With rev-vdW-DF2, we obtain for Ti(NMe2)4 adsorbed on bare cubic TaN(100), distorted (molecular adsorption, coverage 0.65 nm⁻²) (remark: the same calculation in r2SCAN+rVV10 missed its lab check; partly dissociated, with a bond stretched by over 18%; the thin slab distorts; the surface is metastable, as it has a lower form) an E_slab+ads − E_slab − E_ads,free of -3.33 eV. With rev-vdW-DF2, we obtain for PhSH adsorbed on bare Ru(0001) (molecular adsorption, coverage 0.99 nm⁻²) (remark: the same calculation in r2SCAN+rVV10 missed its lab check; at best metastable, as a reacted form is lower in r2SCAN+rVV10) an E_slab+ads − E_slab − E_ads,free of -3.25 eV. Calculations on SiH2(NHtBu)2 adsorbed on hydroxylated anatase TiO2(001), with 4.7 terminal OH per nm² (molecular adsorption, coverage 0.39 nm⁻²) with ωB97M-V//r2SCAN+rVV10 (remark: not checked against measurements; the real surface's reconstruction is left out; at best metastable, as a reacted form is lower in r2SCAN+rVV10) yield an E_slab+ads − E_slab − E_ads,free of -1.27 eV. Calculations on PH3 on TiN(111) with surface NH groups at full coverage in the next nitrogen lattice positions (molecular adsorption, coverage 1.08 nm⁻²) with r2SCAN+rVV10 (remark: not checked against measurements; an idealized termination) yield an E_slab+ads − E_slab − E_ads,free of -0.21 eV. With HSE06-D3//r2SCAN+rVV10, we obtain for benzene adsorbed on fluorinated monoclinic HfO2(-111), with 18.3 F per nm² (molecular adsorption, coverage 0.76 nm⁻²) (remark: not checked against measurements; the surface is metastable, as it has a lower form) an E_slab+ads − E_slab − E_ads,free of -0.65 eV. Calculations on MgCp2 adsorbed on Si(111), with one H on each top Si atom (molecular adsorption, coverage 0.87 nm⁻²) with HSE06-D3//r2SCAN+rVV10 (remark: not checked against measurements) yield an E_slab+ads − E_slab − E_ads,free of -0.49 eV. With r2SCAN+rVV10, we obtain for TaCl5 adsorbed on α-cristobalite SiO2(101) with 4.9 × 10¹⁴ single silanols per cm² (molecular adsorption, coverage 0.61 nm⁻²) (remark: this method missed its lab check) an E_slab+ads − E_slab − E_ads,free of -1.16 eV. Calculations on NH on fluorinated α-Al2O3(0001) with 15.3 bridging F/nm² (molecular adsorption, coverage 0.73 nm⁻²) with ωB97M-V//r2SCAN+rVV10 (remark: not checked against measurements; at best metastable, as a reacted form is lower in r2SCAN+rVV10) yield an E_slab+ads − E_slab − E_ads,free of -0.10 eV. With HSE06-D3//r2SCAN+rVV10, we obtain for HfCl4 adsorbed on bare InAs(110) (coverage 0.64 per nm², intact) (remark: the same calculation in r2SCAN+rVV10 missed its lab check) an E_slab+ads − E_slab − E_ads,free of -1.54 eV. With ωB97M-V//r2SCAN+rVV10, we obtain for AlCl3 adsorbed on Ge(111), with one H on each top Ge atom (coverage 0.80 per nm², intact) (remark: not checked against measurements; counts from the monomer, though the vapour can be largely dimers) an E_slab+ads − E_slab − E_ads,free of -0.71 eV. With r2SCAN+rVV10, we obtain for SiMe3(OMe) adsorbed on 4H-SiC(0001), with one OH on each top Si atom (molecular adsorption, coverage 1.02 nm⁻²) (remark: not checked against measurements; an idealized termination) an E_slab+ads − E_slab − E_ads,free of -0.55 eV. Calculations on Cu(dmap)2 adsorbed on Al-terminated θ-CuAl2(001) precovered with 3.8 CH3 per nm² (1.83 nm² cell, dmap: 1-dimethylamino-2-propoxide) with RPBE//rev-vdW-DF2 (remark: the same calculation in rev-vdW-DF2 missed its lab check on clean surfaces; the surface itself rearranges; the layer rearranges into a higher form than its reference, and a lower one may exist; the search may have missed a lower arrangement of the layer) yield a chemisorption or physisorption energy (negative if bound) of -1.49 eV.